Crystal & Case & Theory & Remark & Result \\
\hline
PH3 adsorbed on bare Al(111) & coverage 0.91 per nm², intact & RPBE & the same calculation in r2SCAN+rVV10 missed its lab check & ΔE$_{ads}$ (negative means binding) -0.07 eV \\
gaseous Ru(PhEt)⁺ & doublet, cation of: (ethylbenzene)ruthenium & ωB97M-V//ωB97X-D3(BJ) & - & electronic energy difference E(quartet) − E(doublet) 0.38 eV \\